According to rev-vdW-DF2, atomic O on mixed-terminated (Al/Co) CoAl(110) precovered with 3.3 Al(CH$_3$) species per nm² (cell cross-section 0.91 nm^2) (remark: this method missed its lab check on clean surfaces; the program warned about an electronic state) has a formation energy with H$_2$O(g) and H$_2$(g) as reference states of -0.80 eV and a change in E$_{ads}$ with respect to the pristine surface (positive = less strongly bound) of -0.03 eV. According to PBEsol ΔSCF on r2SCAN+rVV10 geometries, an O atom (in C12H21O5Ti; bonded to C and Ti; accepting an H bond from O; one of 2 alike) of the adsorbed product of the step O-Ti(C5Me5)(OMe)2* + O3 → O-Ti(OMe)2(C5Me5O3)* (earlier: Ti(C5Me5)(OMe)3 binds at O-H and loses OMe as MeOH) on α-cristobalite SiO$_2$(101) surface with 4.9 single silanol groups per nm² (θ = 0.61 nm⁻²) (remark: not checked against measurements; the product may have lower forms) has a core-level O 1s binding-energy shift (relative to O bonded to C and Ti in gaseous Ti(C5Me5)(OMe)3) of 0.90 eV. At the PBEsol level, iridium atoms randomly occupying molybdenum lattice sites in Mo [#229] (12.0 defects per 100 lattice sites) shows an RMS atomic displacement from lattice sites of 0.10 Å and a largest principal strain against the perfect crystal at equal volume, in any cell, uncertain by up to 2 points of 0.3 %. At the HSE06 on r2SCAN geometries level, an In atom (bonded to 6 O; 3.45 Å from the defect) at interstitial H (charge -1; as H on metal; nearest metals Zn at 1.7 Å, Zn at 1.7 Å, Zn at 2.6 Å, Zn at 2.7 Å and Zn at 3.0 Å) in amorphous In-Ga-Zn-O (In:Ga:Zn = 2:1:3) (remark: such values missed their lab check, which had only other elements; a learned potential made the glass; usually not the lowest form at this charge; includes a lasting rearrangement of the glass) shows a QCC C_Q for In-115 of -246 MHz. At the HSE06 level, the point defect $\mathrm{Mo_{i}}$ in MgZn$_3$Se$_4$ [#215] (ordered alloy, chemical potentials referenced to the elemental phases) (remark: a lower state may be missing; a hybrid suits this metal reservoir poorly; not checked against measurements) shows a ΔH$_f$ (E$_F$ = E$_{VBM}$ + E$_g$/2) of 3.44 eV, a defect charge state q (E$_F$ at midgap) of 2 e, a formation energy at the VBM for charge state +3 of 0.11 eV, a formation energy at the VBM for charge state +2 of 0.80 eV, a formation energy at the VBM for charge state +1 of 2.33 eV and a formation energy at the VBM for charge state 0 of 4.67 eV. According to r2SCAN molecular dynamics, the recoil ejection of Al from the surface of hydroxylated α-Al2O3(0001), with 15.3 bridging OH per nm² (kick along the outward normal to the Al atom, which has 6 Al-O bonds to the surface and lies 1.76 Å below the highest atom, 1.37 nm² cell at 0 K, one trajectory after a recoil of 8.111 eV) (remark: may be off, as the trajectory didn't conserve energy well) has a ΔE$_{pot}$(t = 7.47 fs) of 2.30 eV, a ΔE$_{pot}$(t = 17.02 fs) of 3.13 eV, a ΔE$_{pot}$(t = 30.7 fs) of 4.95 eV, a ΔE$_{pot}$(t = 54.94 fs) of 5.31 eV, a ΔE$_{pot}$(t = 96.93 fs) of 4.89 eV and a ΔE$_{pot}$(t = 127.67 fs) of 5.71 eV. At the HSE06 level, an As vacancy near the interface of Al2O3 on Ga-terminated GaAs(001) (1.7 Å into the GaAs from interface 1, the upper cation-terminated (001) face of GaAs against Al2O3) (remark: one site in one model; shallow levels aren't counted; the defect moves or rebonds away from this site; includes a wider rearrangement of the stack; a lower state of another sort isn't counted) shows a charge state with minimum formation energy at the GaAs VBM of 1 e and a q (E$_F$ at GaAs CBM) of -3 e. At the r2SCAN on r2SCAN+rVV10 geometries level, a free-standing HfO$_2$ slab (parent phase: monoclinic P21/c, orientation: (001), cation layers: 6) (2×1 surface cell, unpassivated surfaces, 2 Sm_Hf and 1 V_O per 53 Å² supercell, dopants in the first (outermost) cation layer) (remark: not checked against measurements; includes a lasting rearrangement of the host) shows a solution energy of samarium for host + bixbyite Sm$_2$O$_3$ → Sm-doped host + monoclinic HfO$_2$ of -0.438 eV per Sm and an E$_{vac}$ offset change vs. undoped film (dopant-side face − far face) of -1.39 eV. According to r2SCAN-D4/SMD//B3LYP-D4, water-induced Hf–O bond scission in aqueous Hf(OH)F$_2$-OHf(OH)$_3$ (a molecular model of HfO$_2$) (hydrolytic cleavage in neat water with 3 additional explicit waters) (remark: this method missed its lab check; includes the metal's uptake of water; the metal may hold too few waters; forms with a further bridge, which can be much lower, were left out) has a free energy of the pre-reaction complex with respect to the isolated reactants at 25 °C of -123.1 kJ/mol, a Gibbs free energy of activation for Hf–O bond cleavage at 25 °C relative to the separated reactants of -67.5 kJ/mol and a G$_{rel}$ of the product complex (25 °C, reference: infinitely separated reactants) of -85.5 kJ/mol. According to r2SCAN+rVV10, a single Mg atom adsorbed at the B step edge (triangular microfacet) of Ag(111) has an energy at the lower step edge relative to the terrace of -0.523 eV. According to DD-RSH-CAM, the point defect $\mathrm{Sc_{Si}}$ in Si$_2$CN$_4$ [#41] has a nearest-neighbour Sc–N distance, charge state +1 of 1.98 Å, a Sc displacement from the ideal lattice site, charge state +1 of 0.29 Å, a nearest-neighbour Sc–N distance, charge state 0 of 1.99 Å, a Sc displacement from the ideal lattice site, charge state 0 of 0.23 Å, a nearest-neighbour Sc–N distance, charge state -1 of 2.02 Å and a Sc displacement from the ideal lattice site, charge state -1 of 0.28 Å. According to r2SCAN+rVV10, charge-compensated Ho-doped tetragonal ZrO$_2$ (P42/nmc) with Ho on 6.25% of cation sites and vacancies on 1.56% of O sites (fully relaxed, single Zr$_{30}$Ho$_2$O$_{63}$ SQS) (remark: not checked against measurements) has a shortest edge length of the pseudo-cubic unit cell of 5.097 Å, a middle pseudocubic lattice parameter of 5.103 Å and a longest cell edge in the pseudocubic setting of 5.182 Å. At the one-shot HSE06 on r2SCAN+rVV10 orbitals and geometries level, a free-standing Hf$_{0.5}$Zr$_{0.5}$O$_2$ slab (parent phase: polar orthorhombic Pca21, orientation: (111), cation layers: 6) (polar axis c, Hf and Zr in alternate planes, with 1 × (OH⁻ added on the positive face and H⁺ added on the negative face), doped with 1 Ti for Hf per 45 Å² cell, dopants in the middle layers) (remark: not checked against measurements) shows a dopant solution energy (rutile TiO$_2$ consumed, monoclinic HfO$_2$ formed) of 0.457 eV per Ti. According to r2SCAN+rVV10, HBr/Si(111)-(2×2) (adatoms plus rest atoms) at 7.8 HBr nm⁻², from the clean surface (1.53 nm^2 surface supercell) (remark: a rebuilt layer, which a real surface needn't reach; from a provisional projection) has a mean Br-Si ICOHP for added bromine bonded to 1 Si of -6.37 eV and a mean BO(Br–Si) by ICOBI, added Br bonded to 1 Si of 0.91. According to r2SCAN, an O atom (neighbours Ga at 1.80 Å (which has 4 O), Zn at 1.92 Å (4 O), Zn at 1.94 Å (2 O); 3.05 Å from the defect) at an O vacancy holding one H (charge -1; as H on metal; the missing O was bonded to 1 Ga and 3 Zn; nearest metals Zn at 1.5 Å, Ga at 1.7 Å, Zn at 2.0 Å, Zn at 2.3 Å and Ga at 3.5 Å) in amorphous In-Ga-Zn-O (In:Ga:Zn = 1:3:6) (remark: not checked against measurements; a learned potential made the glass; metals trap two of the electrons, and in HSE06 such forms are almost never as stable as charge +1; without the cell's charged background, about 0.2 eV higher per unit of positive charge; with the core hole its sign may differ) has a ΔE$_B$(O 1s, initial state) with respect to the pristine-film O average of -0.52 eV and a change in the atom's initial-state O 1s binding energy on introducing the defect of -0.58 eV. According to HSE06 + a hydrogenic model with r2SCAN's band mass, the point defect $\mathrm{Li_{i}}$ in rock-salt PbSe (remark: a lower state may be missing; spin-orbit coupling matters here, and is left out; this method missed its lab check) has a (+/0) level relative to the valence band maximum of 0.72 eV and a (+/0) level's depth below the conduction band minimum of 0.00 eV. According to RPBE at r2SCAN's lattice, F on O's site next to interstitial H in rhombohedral LaAlO3 [R-3c] (charge 0, C1 symmetry, local vibrational mode: the highest of 3) has a harmonic wavenumber for a supercell of 80 lattice sites with single-k-point sampling of 1500 cm-1. At the PBEsol on r2SCAN geometries level, Ni impurity in Ti [#194] (remark: the same calculation in r2SCAN missed its lab check on differences between solutes; this route is in doubt) shows an equilibrium vacancy-mechanism diffusion activation energy Q, measured from its lowest-energy site of 2.95 eV. According to PBEsol, a single Sb atom adsorbed at the B step edge (triangular microfacet) of Ir(111) (remark: not checked against measurements) has an adsorption energy at the step foot, relative to the free atom (negative = bound) of -5.693 eV. At the r2SCAN level, the V_C–Cl complex in WC [#187] (Cl with 6 W and 8 C neighbors, incl. vacancy formation, μ_Cl from HCl with H$_2$ released, μ_C from pure C) (remark: not checked against measurements) shows a solution energy without ZPE correction of 4.24 eV and a heat of solution with zero-point correction of 4.28 eV. At the RPBE on rescaled r2SCAN geometries level, the V_Nb–F complex in NbC [#225] (F in V_Nb (5 Nb, 7 C nearby), displaced host C, solution energy with vacancy formation, μ_F from F$_2$(g), μ_Nb = elemental Nb) (remark: not checked against measurements; the defect's cell may have distorted, which slightly raises its energy) shows a solution energy without ZPE correction of 2.54 eV and an impurity solution energy after r2SCAN zero-point correction of 2.55 eV. According to RPBE//r2SCAN+rVV10, the reaction HBr(g) → HBr(surface, split or whole) on HBr-modified α-MoO$_3$(010) (3.1 molecules/nm² adsorbed on the bare surface) (1.29 nm^2 surface supercell) (remark: not checked against measurements; a rebuilt layer, which a real surface needn't reach; the slab may be too thin) has a coverage-averaged reaction energy, 0 → this coverage of -0.06 eV and a mean ΔE$_{rxn}$ from 1.5 nm⁻² up to this coverage of -0.25 eV. At the HSE06 on r2SCAN+rVV10 geometries level, a rock-salt CaO supercell with 8 of its 16 Ca atoms replaced by Ba (single stress-free SQS cell, P1) (remark: not checked against measurements) shows a calculated bandgap of 3.91 eV. According to RPBE//rev-vdW-DF2, the reaction AlH(CH3)2* → Al(CH3)2* + H* on Al-terminated Al3Ti(110) precovered with 3.6 N(CH3)2 per nm² (1.4 nm² cell) (remark: the layer rearranges into a higher form than its reference, and a lower one may exist; any barrier to entering the layer is left out; only an estimate, as no saddle converged) has a transition-state level on the energy profile, with the gas-phase reactant as zero of 0.04 eV.